Calculated properties

Within HSE06 on r2SCAN+rVV10 geometries, Zn-Ge co-doped h-BN-like AlN (12.5% Zn, 12.5% Ge of cation sites), constrained to be planar (stress-free, Al$_{36}$Zn$_{6}$Ge$_{6}$N$_{48}$ SQS supercell, one configuration) (remark: not checked against measurements) is found to have a ΔE relative to wurtzite of 296.2 meV per formula unit. Hf-site W complexed with O-site C in ordered Hf$_{0.5}$Zr$_{0.5}$O$_{2}$ in No. 7 (polar orthorhombic phase, Hf and Zr in alternate (001) planes, charge -1, spin 1/2, on the O site with 1 Hf and 2 Zr at a mean 2.11 Å, about C1 symmetry, nucleus: Zr with 7 O at 2.04 to 2.24 Å, 3.41 Å from the atom with the most spin) was studied in PBEsol on HSE06 geometries, where its N↑ − N↓ in the atom's Voronoi cell equals 0.014 electrons. an m-ZrO$_{2}$ ($\bar{1}$11) slab in vacuum (P21/c, 6 cation layers) (bare, doped with 1 Nb for Zr and 1 N for O per 44 Å² cell, dopants in the middle layers) was studied in r2SCAN+rVV10 (remark: not checked against measurements), where its ECN_av(Nb) equals 5.9, its average nearest-neighbor bond length of Nb equals 2.049 Å, its average q$_{Bader}$(Nb) equals 2.76 e, its mean count of cations coordinating N equals 4, its average nearest-neighbor bond length of N equals 2.170 Å and its average q$_{Bader}$(N) equals -1.58 e. Within DFT-r2SCAN, La_W substitutional defect in amorphous WSi$_{2}$ (avg. over sites) (remark: not checked against measurements; a learned potential made the glass; some hops differ from the host atom's; only 1 site gave a value; sites were chosen for an easy hop of the host's atom) is found to have a vacancy-mechanism activation energy referenced to W self-diffusion, ΔE$_{m}$ − E$_{b}$ with E$_{b}$ positive for attraction of -2.72 eV. Within DFT-r2SCAN, a F interstitial complexed with Hf-site Ca in baddeleyite-type HfO$_{2}$ (net magnetization 1 μB (q = -2), 0 μB (q = -3), metastable geometry for q = -3) (remark: one charge is never the lowest (negative U); from an extrapolated curve; such barriers missed their lab check, and real ones can be far lower) is found to have a Marcus barrier for electron capture in charge state -2 of 0.38 eV. Within RPBE//rev-vdW-DF2, H$_{2}$_ads on iridium (100) (remark: the same calculation in rev-vdW-DF2 missed its lab check; some starts fell apart, so it may be short-lived) is found to have an energy of adsorption (negative = exothermic) of 0.03 eV. Ga-site Pd in GaP (spin state with total moment 3 μB for defect charge 0 and 2 μB for defect charge -1) was studied in HISS (remark: the spin is unsure; such values missed their lab check), where its classical (Franck-Condon) emission energy for radiative electron capture at charge 0 equals 1.43 eV, its E$_{abs}$ for electron photoemission to the conduction band from q = -1 (vertical) equals 1.85 eV, its vertical photoluminescence energy for hole capture at charge -1 equals 0.70 eV and its vertical photoionisation energy for hole release from charge state 0 equals 1.11 eV. Within DFT-r2SCAN, an O atom (bonded to 3 Ga; 3.49 Å from the defect) at interstitial H (charge +1; as a hydroxyl; nearest metals Ga at 2.3 Å, Zn at 2.4 Å, Zn at 2.4 Å, Ga at 2.7 Å and Zn at 2.7 Å) in amorphous In-Ga-Zn oxide (In:Ga:Zn = 1:3:2) (remark: such values missed their lab check; a learned potential made the glass) is found to have a C_Q(¹⁷O) of 5.73 MHz and an asymmetry η$_{Q}$ of the quadrupole coupling tensor of 0.40. Within DFT-r2SCAN, an O atom (bonded to 1 In, 1 Ga and 1 Zn; 3.13 Å from the defect) at an O vacancy holding two H (charge +2; as one H on metal and a hydroxyl; the missing O was bonded to 2 In, 1 Ga and 1 Zn; nearest metals Zn at 2.0 Å, In at 2.2 Å, In at 2.3 Å, Ga at 2.5 Å and In at 3.4 Å) in amorphous In-Ga-Zn oxide (In:Ga:Zn = 1:2:1) (remark: such values missed their lab check; a learned potential made the glass) is found to have a C_Q(¹⁷O) of 2.78 MHz and an asymmetry η$_{Q}$ of the quadrupole coupling tensor of 0.07. an excess La atom dissolved in P-doped SiO2 glass with P:Si of 1:8 (charge state q = +1, arithmetic mean over cells) was studied in HSE06 on r2SCAN geometries (remark: not checked against measurements; the glass is a bond-switching model; a lower path may be missing), where its migration energy barrier to a distance of 10 Å, referenced to the lowest site equals 2.56 eV. Within r2SCAN+rVV10, the etch step (*Ge)(*GeH)2Ge(CH3) + HCl(g) → (*Ge)(*GeH)GeCl(CH3) + *GeH2 (HCl breaking the Ge-Ge chain bond) on hydrogen-terminated germanium (110) with one Ge-H bond per top-layer atom (simulation cell of 1.36 nm²) (remark: its k-points omit Γ, so the gap may be too wide) is found to have a highest occupied level of the slab relative to the vacuum level before reaction of -4.87 eV and a lowest unoccupied level of the slab relative to the vacuum level before reaction of -2.74 eV. Within rev-vdW-DF2, the decomposition of ScBr$_{3}$* to ScBr$_{2}$* and Br* on the Sc/Si-terminated (010) surface of ScSi indexed with c < a < b (remark: this method puts whole depositions too far uphill) is found to have a ΔE$_{r}$ (each adsorbed species calculated separately) of 0.56 eV.